First-principles data

With PBEsol, we obtain for FeCoMn2 [F-43m] a DOS within ~0.2 eV of EF of 1.068 states/eV per atom, a mean carrier speed at the Fermi energy of 1.659 10⁵ m/s, a spin polarization ratio near the Fermi energy of 65.37 % and a max. atomic spin moment ms of 2.659 μ_B.
Calculations on a film with its surfaces parallel to the (110) planes of CoSi2 (approx. thickness 11 Å, Pt instead of the outermost Si) with RPBE yield a DOS within ~0.2 eV of EF of 0.614 states/eV per atom.
With PBEsol, we obtain for the (001) surface of AgCu6 [C2/m] (17.2 Å film) a DOS within ~0.2 eV of EF of 0.324 states/eV per atom.
With r2SCAN, we obtain for a film with its surfaces parallel to the (001) planes of AlCu (~13 Å thick, indexed on the ordered crystal's axes, outermost Cu replaced by Ag) a DOS within ~0.2 eV of EF of 0.260 states/eV per atom.
Calculations on MoCo2B4 [Immm] with PBEsol yield a DOS within ~0.2 eV of EF of 0.264 states/eV per atom.
Calculations on the (101) surface of HfWO4 [P4/mmm] (d_slab = 5.7 Å) with LDA yield a DOS within ~0.2 eV of EF of 0.643 states/eV per atom.
Calculations on the (10-10) surface of InTe [P63/mmc] (d_slab = 15.0 Å) with LDA (remark: doubtful) yield a DOS within ~0.2 eV of EF of 0.357 states/eV per atom.
Calculations on a nanosheet of TiVP2Te6 [C2] (1 ML) with rVV10 yield a DOS within ~0.2 eV of EF of 0.617 states/eV per atom, a spin polarization ratio near the Fermi energy of 45.63 % and a max. atomic spin moment ms of 2.094 μ_B.